- GeSi6Sn3 (Cm, No. 8), Ga incorporated on the Sn sublattice (GaSn) (site 1 of 3), on 1 of 9 sublattice sites: r2SCAN unit-cell parameter a 13.58 Å, length of lattice vector b 4.028 Å, cell parameter along the c axis 10.04 Å, avg. dopant–NN distance (4 neighbors) 2.463 Å, volume change per atom -1.550 %
- NiPbTh (F-43m, No. 216): HSE06 theoretical min. direct gap 0.688 eV, harmonic average of the effective mass of holes over crystal directions 0.249 m0
- FeSn2 (I4/mcm), Ir substituting for Fe, 1 in 8: HSE06 (remark: not the ground state; doubtful: it includes the strain energy of another functional's geometry) ΔE_sub -1.30 eV
- Ca2CoO6W (P2_1/c, No. 14), neutral vacant Co site (VCo), supercell size: 40 atoms: r2SCAN mean radial shift ⟨Δr⟩ of the defect's first neighbours (negative if inward) 0.112 Å, maximum host-atom displacement 0.244 Å
- LuO4Y(010) slab (Cm, No. 8), t_film = 3.6 Å: HSEsol+SOC theoretical electronic band gap 4.06 eV
- CdHgTe3Zn (P3m1, No. 156): PBEsol ΔHf -0.29 eV per atom
- Ba2SrHf2O7 (I4/mmm), neutral Sr-on-Hf antisite, 24-atom cell, from the pure elements: r2SCAN (remark: doubtful) E_form 10.08 eV
- GaInLaY (P4mm, No. 99), neutral In antisite on the La site (InLa), supercell size: 32 atoms: r2SCAN mean radial shift ⟨Δr⟩ of the defect's first neighbours (negative if inward) -0.092 Å, maximum host-atom displacement 0.620 Å
- Ag3Au8Ga2 (Cmmm, No. 65): BEEF-vdW density of states N(E) averaged over approximately EF ± 0.4 eV 0.312 states/eV per atom
- rock salt AsIn, neutral vacant In site (VIn), 32-atom cell, As-rich growth conditions: PET-MAD-S 1.6 (machine-learned potential) E_form 1.55 eV
- Ir2MgSn2 (P-3m1, No. 164): r2SCAN+SOC (remark: doubtful: it includes the strain energy of another functional's geometry) ΔHf -0.32 eV per atom
- MgTiZn (P4/nmm), In substituting for Mg, 1 in 8: r2SCAN ΔE_sub -0.01 eV
- BPt3 (P222_1, No. 17), Ga incorporated on the B sublattice (GaB), on 1 of 8 sublattice sites: PBEsol ΔE_sub 0.98 eV
- Ca2GaSi(010) slab (Amm2, No. 38), t_film = 6.6 Å: vdW-DF-cx density of states N(E) averaged over approximately EF ± 0.2 eV 0.593 states/eV per atom
- FeIY (C2/m, No. 12): rev-vdW-DF2 density of states N(E) averaged over approximately EF ± 0.4 eV 0.612 states/eV per atom, spin polarization P close to the Fermi level 11.03 %, max. atomic spin moment ms 1.240 Bohr magnetons
- Cd4Hg3Te7 (C2, No. 5), Se incorporated on the Te sublattice (SeTe) (site 5 of 7), on 1 of 14 sublattice sites: OFR2 theoretical highest occupied to lowest unoccupied eigenvalue gap 0.091 eV
- AlNaSe2 (C2/c, No. 15), I incorporated on the Se sublattice (ISe), on 1 of 16 sublattice sites: r2SCAN theoretical maximum bandgap in the neighbourhood of the Fermi energy 2.295 eV, theoretical highest occupied to lowest unoccupied eigenvalue gap 0.542 eV
- CdPPt5 (P4/mmm, No. 123): r2SCAN+SOC density of states N(E) averaged over approximately EF ± 0.4 eV 0.430 states/eV per atom
- Mn2Pd3(101) slab (I4/mmm, No. 139), t_film = 9.0 Å: TM (remark: not the ground state) magnetic moment per atom 1.87 μB per atom
- AlHfMn4 (F-43m, No. 216), neutral vacant Al site (VAl), 24-atom supercell, referenced to the pure elements: r2SCAN (remark: doubtful) E_form 2.13 eV
- MoRh2Ti3 (P4/mmm, No. 123): HSE12s theoretical electronic band gap 0.00 eV
- Ga5In3P8 (Amm2, No. 38), neutral vacant P site (VP) (site 2 of 5), 32-atom supercell, referenced to the pure elements: HSE06 (remark: doubtful: it includes the strain energy of another functional's geometry) E_form 2.99 eV
- CGe3Si3Sn (Pmm2, No. 25), P incorporated on the C sublattice (PC), on 1 of 4 sublattice sites: r2SCAN ΔE_sub -1.89 eV
- AlRu6Zr5 (C2/m, No. 12), Ta incorporated on the Zr sublattice (TaZr) (site 3 of 3), on 1 of 10 sublattice sites: optB88-vdW (remark: doubtful: it includes the strain energy of another functional's geometry) ΔE_sub 0.43 eV